DFT results

- BaCaGa<sub>2</sub>Zn<sub>2</sub> (P-3m1, no. 164), neutral Ba vacancy defect (Vac<sub>Ba</sub>), 24-atom cell: r2SCAN electronic density of states near the Fermi level (within about 0.4 eV) 0.457 states/eV per atom
- Ni3Ga2Al (P-3m1), (11-20) surface, 8.1 Å film: r2SCAN calculated electronic band gap 0.0 eV
- Zr2NiGeSi (C2/m): PET-OMat-S (machine-learned potential) cell volume per atom 17 Å3/atom
- MnTa<sub>3</sub> (Pm-3n, no. 223), substitutional W impurity at the Ta site (W<sub>Ta</sub>), 1 in 24: HSE06 electronic density of states near the Fermi level (within about 0.4 eV) 0.754 states/eV per atom
- BaAg2Al2 (I4/mmm), neutral Ba vacancy, 25-atom cell, from the pure elements: PBEsol defect formation energy 3.3 eV
- Ba<sub>4</sub>CaTe<sub>5</sub>, (11-20) slab, about 10 Å thick ({110} on the underlying cubic axes): HSE06 CBM depth below vacuum 2.3 eV
- F<sub>6</sub>MoV (10-10) (R-3, no. 148), 4.5 Å film: HISS highest spin magnetic moment among all atomic sites 2.007 Bohr magnetons
- BiMg<sub>2</sub>O<sub>6</sub>V (Cmcm, no. 63), substitutional Se impurity at the O site (Se<sub>O</sub>) (4-fold site), 1 in 24: optB86b-vdW calculated largest E<sub>g</sub> near the Fermi energy 2.548 eV, calculated energy gap between occupied and unoccupied states 2.548 eV
- Ge<sub>2</sub>NbSi<sub>4</sub>W<sub>2</sub> (I4mm, no. 107): SCAN+rVV10 electronic density of states near the Fermi level (within about 0.2 eV) 0.219 states/eV per atom
- Sr3Sc2O6 (I4/mmm), Na substituting for Sr (8-fold site), 1 in 9: PBEsol (remark: doubtful) total spin magnetic moment of the cell 0.250 Bohr magnetons, highest spin magnetic moment among all atomic sites 0.023 Bohr magnetons
- TaSiP (P4/nmm), (100) surface, 5.1 Å film: PBEsol surface formation energy 2.4 J/m²
- Al<sub>3</sub>N<sub>8</sub>Sc<sub>5</sub> (P4mm, no. 99), neutral Al vacancy defect (Vac<sub>Al</sub>) (site 2 of 2), 32-atom cell: r2SCAN+D3(BJ) (remark: doubtful: the moment doesn't fit the electron count, so bands are partly filled on this k-mesh) total spin magnetic moment of the cell 2.482 Bohr magnetons, highest spin magnetic moment among all atomic sites 0.609 Bohr magnetons
- Cs<sub>2</sub>SSr<sub>2</sub>Te<sub>2</sub> (C2/m, no. 12): PBEsol enthalpy of formation -1.4 eV atom⁻¹
- CaO<sub>3</sub>Sn (R-3, no. 148), substitutional Co impurity at the Ca site (Co<sub>Ca</sub>), 1 in 8: PBEsol total spin magnetic moment of the cell 3 Bohr magnetons, highest spin magnetic moment among all atomic sites 2.517 Bohr magnetons
- AgHfNb (100) (P4/nmm, no. 129), 5.1 Å film: HSE06 calculated electronic band gap 0.0 eV
- GeSi (010) (Fmmm, no. 69), 14.3 Å film, hydrogen-capped: GW (G0W0 from r2SCAN) calculated smallest direct gap 1.342 eV
- Ru<sub>3</sub>Sn<sub>7</sub> (Im-3m, no. 229), substitutional Cu impurity at the Sn site (Cu<sub>Sn</sub>) (7-fold site), 1 in 28: r2SCAN length of lattice vector a 9.374 Å, ⟨d⟩ from the doped site to its 7 NNs 2.782 Å, volumetric strain based on volume per atom -0.970 %
- alpha-Ga<sub>2</sub>O<sub>3</sub>, substitutional Zn impurity at the Ga site (Zn<sub>Ga</sub>), 1 in 16: PET-OMat-S (machine-learned potential) energy of substitution 2.0 eV
- Ag<sub>8</sub>Sn (001) (I4/mmm, no. 139), 6.1 Å film: r2SCAN surface formation energy 0.9 J/m²
- N<sub>4</sub>Sc<sub>2</sub>Zr<sub>3</sub> (P-3m1, no. 164), substitutional Ti impurity at the Sc site (Ti<sub>Sc</sub>), 1 in 8: r2SCAN length of lattice vector a 3.220 Å, length of lattice vector c 13.04 Å, ⟨d⟩ from the doped site to its 6 NNs 2.227 Å, volumetric strain based on volume per atom -0.895 %
- CN<sub>3</sub>Nb<sub>3</sub>W (P3m1, no. 156): BEEF-vdW electronic density of states near the Fermi level (within about 0.2 eV) 0.189 states/eV per atom
- GeSi<sub>5</sub> (P2/c, no. 13), neutral Si vacancy defect (Vac<sub>Si</sub>) (site 2 of 3), 48-atom cell, Ge-rich: BEEF-vdW (remark: doubtful: it includes the strain energy of another functional's geometry) defect formation energy 3.4 eV
- PbCd2STe2 (P3m1): HSE06 calculated largest E<sub>g</sub> near the Fermi energy 1.602 eV, calculated energy gap between occupied and unoccupied states 1.602 eV
- Ge<sub>2</sub>SSe (Pmc2<sub>1</sub>, no. 26), freestanding sheet, 1 layer: LDA cleavage energy 0.5 J/m²
- AgGaSeTe (I2<sub>1</sub>2<sub>1</sub>2<sub>1</sub>, no. 24): LC-ωPBE calculated electronic band gap 5.3 eV
- H<sub>3</sub>Sn<sub>2</sub>PCO<sub>3</sub>Cl<sub>2</sub> (P-1, no. 2), substitutional Si impurity at the P site (Si<sub>P</sub>), 1 in 4: rVV10 energy of substitution 0.8 eV
- PbS<sub>2</sub>Sn (P2<sub>1</sub>/c, no. 14): HSE06 calculated smallest direct gap 1.633 eV
- Ba<sub>2</sub>Br<sub>2</sub>MgS<sub>2</sub> (Fmmm, no. 69): DD-RSH-CAM calculated electronic band gap 4.2 eV
- AlHg<sub>2</sub>KS<sub>4</sub> (010) (I222, no. 23), 11.2 Å film: PBEsol surface formation energy 0.2 J/m²
- As<sub>2</sub>HfNi<sub>7</sub> (I4/mmm, no. 139): r2SCAN electronic density of states near the Fermi level (within about 0.2 eV) 0.495 states/eV per atom
- P<sub>2</sub>TiW (10-10) (P-3m1, no. 164), 11.0 Å film: HSEsol (remark: doubtful: it includes the strain energy of another functional's geometry) surface formation energy 2.0 J/m²
- Cd<sub>8</sub>SSe<sub>3</sub>Te<sub>4</sub> (Pm, no. 6): PBEsol enthalpy of formation -0.5 eV atom⁻¹